Computed values

Task: estimate the r2SCAN ΔSCF result for an In atom (neighbours O at 2.01, 2.03, 2.05 and 2.14 Å; nearest metal Zn at 2.86 Å; 2.47 Å from the defect) at an O vacancy (charge +2; the missing O was bonded to 1 In, 1 Ga and 2 Zn; nearest metals Zn at 2.1 Å, Zn at 2.3 Å, In at 2.5 Å, Zn at 3.0 Å and Ga at 3.1 Å) in melt-quenched amorphous InGaZnO₄ (quench rate 3 K/ps) (remark: not checked against measurements; a learned potential made the glass; includes a lasting rearrangement of the glass; without the cell's charged background, about 0.2 eV higher per unit of positive charge).
Answer: ΔBE(In 3d) relative to the In mean in the defect-free film 0.35 eV

Task: estimate the optB88-vdW//rev-vdW-DF2 result for the reaction C2H2* → CHC* + H* on Al-terminated θ-CuAl2(001) precovered with 13.7 O per nm² (1.46 nm² cell) (remark: the same calculation in rev-vdW-DF2 missed its lab check on clean surfaces' barriers; the surface itself rearranges; the layer rearranges into a lower form than its reference; the layer has a lower arrangement that the search missed; counts from the reactant's rearranged layer; may include a further rebuilding of the surface).
Answer: activation energy of the reverse reaction from the separately adsorbed products 2.36 eV

Task: estimate the r2SCAN+rVV10 result for a C atom (in C6H19AlN3; bonded to 3 H and N; C-N 1.44 Å; one of 4 alike) of reacted Al(NMe2)3 (turned into C6H19AlN3 (with H from the slab, on O)) on α-cristobalite SiO2(101) with 4.9 single silanols per nm² (coverage 0.61 per nm²) (remark: other products may be lower).
Answer: minimum bond distance r_min(C–H) 1.09 Å, longest C–H bond 1.10 Å and perpendicular height above the outermost heavy atom of the adsorbate-free substrate 4.1 Å

Q: What does PBEsol (partly with r2SCAN force constants) + T-matrix and Boltzmann transport give for interstitial silicon in diamond (C) (charge -1, 1 unpaired electron, no free-carrier scattering, 1e20 defects/cm³) (remark: the same calculation in r2SCAN missed its lab check on dopants that give free carriers; leaves out scattering by the defect's spin or reorientation; from a small supercell, whose images affect the defect strongly)?
A: The κL (300 K, massless defect, IFC perturbation only) is 575 W/(m·K).

Task: estimate the r2SCAN+rVV10 result for a surface Ir atom (bonded to 9 Ir, and to Cl and Hf of the adsorbate; 0.1 Å above the adsorbate-free surface's top heavy atom) beside the adsorbed product of the step HfCl4 → HfCl3* + Cl* on bare (111)-oriented iridium surface (coverage 0.98 per nm²) (remark: the product may have lower forms).
Answer: smallest bonded Ir–Ir distance 2.70 Å, max. Ir-Ir bond distance 2.79 Å, iridium–chlorine bond distance to the adsorbate 2.53 Å and iridium–hafnium bond distance to the adsorbate 3.15 Å

Task: estimate the r2SCAN on r2SCAN+rVV10 geometries result for a C atom (in C6H16NSi; bonded to 3 H and C; one of 4 alike) of reacted SiH3(NiPr2) (split into C6H16NSi (on Si) and H (on Si)) on p(2×2) asymmetric-dimer reconstruction of clean Si(100) (coverage 0.85 per nm²) (remark: other products may be lower).
Answer: Bader atomic charge q(C) in the electronic ground state 0.07 e, Q_Bader of C (final state, incl. core-hole charge) -1.09 e, Bader electrons gained by the adsorbate upon core-hole creation (overestimates the charge transfer) 0.29 and range of initial-state C 1s core-level shifts among like atoms (max − min) 0.20 eV

Q: What does rev-vdW-DF2 give for an ordered monolayer of the carboxylic acid C9H18O2 (R-COOH → RCOO* + ½ H2, R = octyl) on clean TiN(100) surface (3.2 molecules per nm², 2 per cell) (remark: this kind of calculation missed its lab check; such tilts were far too large)?
A: The average inclination of the tails to the substrate normal is 56.5 °.

Q: What does optB88-vdW//rev-vdW-DF2 give for the reaction AlFI* → AlI* + F* on Al-terminated γ-TiAl(110) (remark: the same calculation in rev-vdW-DF2 missed its lab check)?
A: The activation energy from the adsorbed reactant is 0.54 eV.

Task: estimate the PBE0-D3(BJ) result for gaseous In(SiMe3)3.
Answer: d(In-Si), centre to ligand 2.600 Å, partial charge on the central In from IAO population analysis 0.10 e and q(In) of the central atom from Bader analysis 0.34 e

Task: estimate the PBE0-D3(BJ)/SMD//B3LYP-D4 result for silicon–oxygen bond rupture in a cluster model of P2O5–SiO2 glass, SiF₃-OPO(OH)₂, on reaction with HF in aqueous media (3 further explicit waters, etchant at 1 mol/L, associative path) (remark: this method missed its lab check).
Answer: G_rel of the reactant complex (RC) at 25 °C, with the infinitely separated reactants set to zero -5.8 kJ mol⁻¹, ΔG‡(TS1) vs. separated reactants (Si–F formation + H transfer, 25 °C) -1.0 kJ mol⁻¹, Gibbs free energy of the first intermediate (adduct) relative to the separated reactants at 25 °C -45.2 kJ mol⁻¹, ΔG of TS2 vs. separated reactants (Si–O formation, 25 °C) -29.0 kJ mol⁻¹, ΔG of the second intermediate vs. separated reactants (adduct, 25 °C) -48.6 kJ mol⁻¹ and Gibbs free energy change at 25 °C from the isolated reactants to the third transition state (transfer of hydrogen) -9.7 kJ mol⁻¹

Q: What does r2SCAN with HSE06 band edges give for phosphorus incorporated on the aluminum sublattice in yttrium aluminum nitride YAl₃N₄ [#8] (an ordered alloy, on the 2a site with 4 N neighbours at a mean 1.96 Å) (remark: a charge may not be stable; a further charge may be stable)?
A: The highest stable charge state is 2 e and the lowest stable charge state q is -3 e.

Task: estimate the PBEsol result for gallium-doped ZrO₂ in the polar Pca2_1 phase, Ga on 6.25% of cation sites with compensating V_O on 1.56% of O sites ((001) film at -1% biaxial strain, one quasi-random Zr30Ga2O63 cell) (remark: not checked against measurements).
Answer: mean strain-clamped static permittivity, electronic plus ionic 28.7, ε⊥ (static, normal to the film plane, fixed strain) 36.2, mean electronic dielectric constant 5.45, low-frequency dielectric constant along [100], the long axis, at constant strain 22.1, constant-strain static dielectric constant, b-axis component 27.8 and static dielectric constant parallel to the polarization axis c at constant strain 36.2

Q: What does PBE0-D3(BJ)//ωB97X-D3(BJ) give for the gas-phase dissociative ionization e⁻ + NiCl2(thf) → NiCl(thf) + Cl⁺ + 2 e⁻ (thf: tetrahydrofuran) (remark: not checked against measurements; the double hybrid and the other functionals disagree)?
A: The thermochemical threshold Eth(0 K) is 16.38 eV.

Q: What does HSE06 give for antimony incorporated on the silicon sublattice in beta-Si₃N₄ [#176] (net spin 0 μB at charge -1 and 1 μB at charge -2) (remark: it has rearranged away from the named sites)?
A: The ε(-/2-) − Ev is 5.05 eV and the Ec − ε(-/2-) is 0.72 eV.

Task: estimate the transition-state theory on r2SCAN+rVV10 (no better than guessing on published processes) result for the initial uptake of MoCl5 after the inhibitor aniline (100 Pa; a full layer wherever it stays) on Cu2O(100) with 5.6 bridging OH per nm² (a model of copper's native oxide) versus amorphous SiO2 with 4.1 OH per nm² (precursor at 10 Pa) (remark: this method missed its lab check on sticking probabilities; first steps on ideal surfaces, not a film's selectivity; one patch of a glass that a learned potential made; the limits are for a further step that takes 1 s or no time; the slab has a lower form; this approach missed its lab check on selectivity; uptake on SiO2 may be too low; uptake on oxidised Cu is rough).
Answer: lower bound on log₁₀(r_Cu,ox/r_SiO₂) for oxidized Cu at 250 °C -15.1, lower bound on log₁₀(r_Cu,ox/r_SiO₂) for oxidized Cu at 400 °C -11.6, lower bound on log₁₀(r_Cu,ox/r_SiO₂) for oxidized Cu at 550 °C -9.4, upper limit of lg(R_Cu,ox/R_SiO₂) at T = 250 °C -12.6, upper limit of lg(R_Cu,ox/R_SiO₂) at T = 400 °C -9.7 and upper limit of lg(R_Cu,ox/R_SiO₂) at T = 550 °C -7.8

Task: estimate the PBEsol result for gadolinium-doped Hf₀.₅Zr₀.₅O₂ in the polar Pca2_1 phase, Gd on 6.25% of cation sites with compensating V_O on 1.56% of O sites ((111) film at 0% biaxial strain, one quasi-random Hf15Zr15Gd2O63 cell, uniform polarization reversal through the tetragonal structure) (remark: not checked against measurements).
Answer: energy barrier to polarisation reversal, ΔEb 48.5 meV per formula unit, energy difference between the reversed and initial states at fixed dopant positions 19.7 meV per formula unit and ferroelectric polarization Ps along c, half of the total reversal 2P_s 49.3 μC/cm²

Q: What does HSE06 give for In_Se defect in a free-standing InSe monolayer (remark: the same atoms are lower as another defect; such values missed their lab check)?
A: The ε(+/0) − Ev is 0.65 eV, the Ec − ε(+/0) is 1.62 eV and the ε(+1/0) vs. vacuum is -5.78 eV.

Q: What does rev-vdW-DF2 give for cyclo[C(C(CH₂)(CH₃))CHCHC(CH₃)CHCH]* + O* → cyclo[C(C(CH)(CH₃))CHCHC(CH₃)CHCH]* + OH* on Ru(0001) (remark: this method missed its lab check)?
A: The activation energy relative to the separately adsorbed reactants is 1.58 eV.

Task: estimate the PBE0-D3(BJ)//ωB97X-D3(BJ) result for gaseous pyridazine.
Answer: VIE 9.03 eV and adiabatic ionisation potential (AIP) 8.43 eV

Task: estimate the DD-PBE0 on HSE06 geometries result for chromium incorporated on the gallium sublattice in wurtzite GaN (charge +1, spin 1, about C3v symmetry, nucleus: N with 4 Ga at 1.94 to 1.95 Å, 3.75 Å from the atom with the most spin, mean of 6 alike).
Answer: a_iso(¹⁴N) 0.48 MHz, axial part b of the ¹⁴N hyperfine interaction (A∥ = a_iso + 2b) 0.12 MHz, ¹⁴N NQCC -0.10 MHz and local spin population from Voronoi analysis 0.002 electrons

Q: What does DD-RSH-CAM give for gallium incorporated on the magnesium sublattice in MgAl₂O₄ spinel [#227]?
A: The shortest Ga–O separation, defect charge +1 is 1.85 Å, the off-centre displacement of the Ga atom at charge +1 is 0.00 Å, the shortest Ga–O separation, defect charge -1 is 2.15 Å and the off-centre displacement of the Ga atom at charge -1 is 0.01 Å.

Q: What does r2SCAN+rVV10 give for the reaction Mg(C5H5)2(g) → MgC5H5* + C5H5* (dissociative adsorption; MgC5H5 goes to the As atom and C5H5 to the Al atom) at two bonded surface atoms (bare Al and bare As) on bare AlAs(110) (1.36 nm² cell) (remark: the saddle covers only part of the step)?
A: The ZPE(TS) − ZPE(adsorbed state) is -0.02 eV and the zero-point energy correction to the transition-state energy relative to the separated reactants is -0.01 eV.

Task: estimate the transition-state theory on rev-vdW-DF2//r2SCAN+rVV10 result for the reaction O-H* + HfCp(NMe2)3 → O-Hf(C5H5)(NMe2)2* + HNMe2 (HfCp(NMe2)3 = (cyclopentadienyl)tris(dimethylamido)hafnium) at a full inhibitor layer of aniline (bound by aniline + OH* → C6H6N* + H2O; 4.2 per nm²) on a-HfO₂ with a surface OH coverage of 6.7 per nm² (1.19 nm² cell, gas at 10 Pa) (remark: not checked against measurements; a spectator ligand has slipped on or left its metal; a surface atom is drawn up, over an unknown barrier; an unconfirmed saddle; one patch of a glass that a learned potential made; with estimated vibrations).
Answer: base-10 logarithm of the per-site net rate in s⁻¹ at 150 °C, assuming no competing reactions -27.1, base-10 logarithm of the per-site net rate in s⁻¹ at 250 °C, assuming no competing reactions -23.3 and base-10 logarithm of the per-site net rate in s⁻¹ at 350 °C, assuming no competing reactions -20.7

Task: estimate the rev-vdW-DF2 result for CH₃CCH₂ adsorbed on the W (110) facet.
Answer: net Bader charge of the adsorbate -1.03 e, work function change upon adsorption at one adsorbate per 1.14 nm² -0.55 eV and highest unscaled harmonic adsorbate frequency ω_max 2991 cm⁻¹

Q: What does DD-PBE0 on HSE06 geometries give for oxygen incorporated on the nitrogen sublattice in BN [#216] (charge 0, spin 1/2, about Td symmetry, nucleus: B with 4 N at 1.56 to 1.58 Å, 2.49 Å from the atom with the most spin, mean of 12 alike) (remark: this charge is never the stable one; may not be the lowest state of this charge; not fully relaxed; the cell is far too small for this state)?
A: The isotropic hyperfine parameter a for ¹¹B is 0.41 MHz, the b(¹¹B) (A∥ = a + 2b) is 0.34 MHz, the nuclear quadrupole coupling constant of ¹¹B is 0.28 MHz and the local spin population from Voronoi analysis is 0.008 electrons.

Task: estimate the r2SCAN + Landauer transport result for interstitial O at the Σ3 (112)[1-10] symmetric tilt grain boundary in CsCl-type NiAl (4.98 solute atoms per nm²) (remark: this method missed its lab check on pure metals' clean boundaries).
Answer: change in specific resistance relative to the clean grain boundary 0.61 fΩ m², specific resistance 0.900 fΩ m², electron reflection coefficient R (mean) 48.5 % and area-normalised Landauer conductance, G/A 0.5387 ×10¹⁵ S/m²

Q: What does RPBE//rev-vdW-DF2 give for HF adsorbed on Ti₅Si₃(0001) exposing both Si and Ti atoms (remark: the same calculation in rev-vdW-DF2 missed its lab check on binding energies; the program warned about an electronic state)?
A: The adsorption free energy in the harmonic approximation at 200 °C and 10 Pa is 0.74 eV, the adsorption free energy in the harmonic approximation at 300 °C and 10 Pa is 0.95 eV and the adsorption free energy in the harmonic approximation at 400 °C and 10 Pa is 1.16 eV.

Q: What does PBEsol + harmonic transition-state theory on rescaled r2SCAN geometries and vibrations give for migration of the chlorine interstitial in ruthenium silicide RuSi [#221] (under 1 bar each of HCl and H2, as if the solution stayed dilute and no compound formed) (remark: not checked against measurements; the small cell strains the interstitial, raising its energy; the small cell strains the saddle, raising its energy)?
A: The log₁₀ of the permeability Φ (atoms m⁻¹ s⁻¹) at 100 °C is -117.3, the log₁₀ of the permeability Φ (atoms m⁻¹ s⁻¹) at 400 °C is -57.4 and the log₁₀ of the permeability Φ (atoms m⁻¹ s⁻¹) at 800 °C is -29.5.

Task: estimate the r2SCAN result for vacancy-mediated silver diffusion in Ti-Al compound TiAl₃ [#139] (on Al's site, paired with a vacancy of Al, rich limits set by the pure elements or spontaneous vacancies, ignoring other compounds) (remark: this method missed its lab check; diffusion in real samples may be far faster).
Answer: Q with thermal equilibrium vacancies (Ti-rich limit) 2.88 eV and Q with thermal equilibrium vacancies (Al-rich limit) 3.46 eV

Q: What does transition-state theory with Eckart tunneling on PBE0-D3(BJ)//ωB97X-D3(BJ) give for the gas-phase reaction WF6 + SiCl(OSiH3)3 → WClF5 + SiF(OSiH3)3 (second reactant: a molecular model of a chloride; surface modeled: silica) (remark: not checked against measurements)?
A: The log10 rate constant (cm3 molecule-1 s-1, 100 °C, high-P limit) is -34.3, the log10 rate constant (cm3 molecule-1 s-1, 200 °C, high-P limit) is -30.6, the log10 rate constant (cm3 molecule-1 s-1, 300 °C, high-P limit) is -28.1 and the log10 rate constant (cm3 molecule-1 s-1, 400 °C, high-P limit) is -26.3.

Q: What does ωB97M-V/SMD//B3LYP-D4 give for the third intermediate in the aqueous cleavage of the Si-N bond of Si(NH2)(OH)2-NH2 (a cluster model of silicon nitride) by water (helped by H3PO4) (3 further explicit waters, etchant at 1 mol/L, associative path; at this point: adduct)?
A: The Wiberg bond order between the central Si and the leaving N is 0.46, the q_IAO(central Si) is 1.85 e and the IAO charge on the leaving N is -0.78 e.

Q: What does LAK + Boltzmann transport with a constant mean free path give for SrPd2Si2 [I4/mmm] (r2SCAN structure) (remark: the same calculation in r2SCAN missed its lab check)?
A: The Hall carrier density at 295 K from the absolute value of the average Hall coefficient is 16.4 ×10²² cm⁻³ and the Hall mobility at 295 K normalized to a 1 nm mean free path is 0.343 cm² V⁻¹ s⁻¹.